We ran r2SCAN meta-GGA on Cu4 Pd7 Ti1 in No. 164 and found that its unit-cell edge length a is 4.285 Å, its length of lattice vector c is 10.48 Å, its theoretical density is 10.43 g/cm3, its average distance from each atom to its closest neighbor is 2.532 Å and its shortest interatomic distance is 2.480 Å.
When Ge2 Pt3 Si1 Ti3 in No. 189 is calculated with r²SCAN-L, the enthalpy of formation is -0.76 eV/atom.
When Rh3 Sc1 Y2 in No. 123 is calculated with BEEF-vdW, the density of states within about 0.4 eV of the Fermi energy is 0.509 states/eV per atom.
When Ba1 In2 Pd1 Pt1 in No. 129 is calculated with DFT (PBEsol), the enthalpy of formation is -0.64 eV/atom.